Computed values

Crystal  Symmetry  Theory  Average distance between Ta and its 4 nearest neighbours [Å]
ordered BaTa$_{2.5}$Nb$_{1.5}$O$_{6}$  #69  DFT (r2SCAN)  2.094